Computed values

[DFT (r2SCAN)] Re2BC in P-6m2: E_surf for the lowest-energy termination of the most easily formed face in the C-rich limit = 3.63 J/m^2
[DFT (r2SCAN)] Re₄CN in P-6m2, rich: C: E_surf for the lowest-energy termination of the most easily formed face in the C-rich limit = 1.46 J/m^2
[DFT (r2SCAN)] HfTa₂B₂C₂ in P-6m2, rich: C: E_surf for the lowest-energy termination of the most easily formed face in the C-rich limit = 2.75 J/m^2, C-rich-limit work function ϕ of the energetically favoured termination of the easiest-to-form face = 6.39 eV
[DFT (r2SCAN)] W₆Re₂PtC₇ in R-3m: E_surf for the lowest-energy termination of the most easily formed face in the C-rich limit = 1.86 J/m^2, C-rich-limit work function ϕ of the energetically favoured termination of the easiest-to-form face = 5.57 eV
[DFT (r2SCAN)] Ti₃PtC₂ in P6₃/mmc, rich: C: E_surf for the lowest-energy termination of the most easily formed face in the C-rich limit = 1.58 J/m^2, C-rich-limit work function ϕ of the energetically favoured termination of the easiest-to-form face = 4.26 eV
[DFT (r2SCAN)] Ti₅Ga₂C₃ in R-3m: E_surf for the lowest-energy termination of the most easily formed face in the C-rich limit = 1.44 J/m^2, C-rich-limit work function ϕ of the energetically favoured termination of the easiest-to-form face = 4.50 eV
[DFT (r2SCAN)] W₄IrC₃ in P-6m2, rich: C: E_surf for the lowest-energy termination of the most easily formed face in the C-rich limit = 2.47 J/m^2, C-rich-limit work function ϕ of the energetically favoured termination of the easiest-to-form face = 4.28 eV
[DFT (r2SCAN)] W₃Au₂C₂ in P6₃/mmc, rich: C: E_surf for the lowest-energy termination of the most easily formed face in the C-rich limit = 1.03 J/m^2, C-rich-limit work function ϕ of the energetically favoured termination of the easiest-to-form face = 4.88 eV
[DFT (r2SCAN)] Hf4C3As in P63/mmc, rich: C: E_surf for the lowest-energy termination of the most easily formed face in the C-rich limit = 1.15 J/m^2, C-rich-limit work function ϕ of the energetically favoured termination of the easiest-to-form face = 5.21 eV
[DFT (r2SCAN)] WMoC₂ in P-6m2, rich: C: E_surf for the lowest-energy termination of the most easily formed face in the C-rich limit = 3.79 J/m^2, C-rich-limit work function ϕ of the energetically favoured termination of the easiest-to-form face = 4.48 eV
[DFT (r2SCAN)] WRe₂C₂ in P6₃/mmc, rich: C: E_surf for the lowest-energy termination of the most easily formed face in the C-rich limit = 3.75 J/m^2, C-rich-limit work function ϕ of the energetically favoured termination of the easiest-to-form face = 5.11 eV